DFT results

[PBEsol] Sr3InPO3 (space group P63/mmc): formation energy from the elements = -1.65 eV atom⁻¹
[LDA] Rb2PtC2 (space group P-3m1) (remark: doubtful: it includes the strain energy of another functional's geometry): formation energy from the elements = 0.00 eV atom⁻¹